a free-standing (111) film of 5 cation layers cut from polar orthorhombic (Pca21) HfO2, polar axis c, with 1 HF taken up on each face per 45 Å² cell
functional: r²SCAN on r²SCAN+rVV10 geometries
remark: not checked against measurements
E_rel of the parent crystal (reference: bulk monoclinic P21/c): 61.7 meV per cation